First-principles data

When the Cu(i) defect in Na2S4TiZn (I-4) is calculated with r2SCAN meta-GGA (remark: may include the filling of a band), the binding energy of a single interstitial Cu atom is -0.83 eV.

We ran r2SCAN meta-GGA on Fe7AlB6 (Pmma) and found that its D_calc is 6.54 g/cm^3, its E_compound − E_competing phases is 14 meV/atom, its E_coh is 5.51 eV atom⁻¹ and its density of states at the Fermi energy is 0.36 per eV per atom.

When Ge2I24Mn13 (P-3) is calculated with r2SCANh, the ΔHf is -0.78 eV atom⁻¹.

We ran r2SCAN meta-GGA on AgHgPd2 (P4/mmm) and found that its cell volume per atom is 16.7 Å3/atom.

We ran RPBE on Ni5Zn4Si2 (Immm) (slab: large) (remark: −1.20 eV and −1.57 eV on other faces) and found that its RPBE adsorption energy of HCOO is -1.21 eV.

We ran r2SCAN meta-GGA on La3RhC4 (C2/m) and found that its D_calc is 6.60 g/cm^3, its E_compound − E_competing phases is 34 meV/atom, its E_coh is 6.37 eV atom⁻¹ and its density of states at the Fermi energy is 0.22 per eV per atom.

When the (010) facet of Ag2O7S2 (C2/c) is calculated with r2SCAN+rVV10, the E_vac − E_VBM is 7.14 eV.

When the (111) surface of Cs3Ga6Ge7As4 (F-43m) is calculated with r2SCAN+rVV10, the surface energy γ is 0.47 J/m2.

We ran r2SCAN, with faces that a learned potential relaxed and DFT didn't on scheelite-type GeO4Zr and found that its formation energy of a 5 nm nanoparticle from MLIP-relaxed slabs (no DFT relaxation) is -2.662 eV atom⁻¹.

We ran r2SCAN meta-GGA on the (100) surface of Li2PoO4 (P4122) (remark: may be polar) and found that its surface energy γ is 0.80 J/m2.

We ran r2SCAN+rVV10 on As26CsLa27 (Pm-3m) and found that its net spin moment is 0.00 μB/atom.

We ran r2SCAN+rVV10 on KBa2Ge3SbSe (C2/m) and found that its B0 is 30 GPa.